| formula | system | theory | result |
|---|---|---|---|
| gaseous GeHMeCl2⁺ | doublet, cation of: dichloro(methyl)germane | ωB97X-D3(BJ) | spin population on the CH₃ ligand from Hirshfeld analysis 0.00; Hirshfeld spin population ρ_spin of each Cl 0.50 |
| gaseous SiH2MeCl⁺ | doublet, cation of: chloro(methyl)silane | ωB97X-D3(BJ) | spin population on the CH₃ ligand from Hirshfeld analysis 0.63; Hirshfeld spin population on the Cl atom 0.12 |
| gaseous AlHMeCl⁺ | doublet, cation of: chlorohydrido(methyl)aluminium | ωB97X-D3(BJ) | spin population on the CH₃ ligand from Hirshfeld analysis 0.72; Hirshfeld spin population on the Cl atom 0.04 |
| gaseous InHMeCl⁺ | doublet, cation of: chlorohydrido(methyl)indium | ωB97X-D3(BJ) | spin population on the CH₃ ligand from Hirshfeld analysis 0.73; Hirshfeld spin population on the Cl atom 0.06 |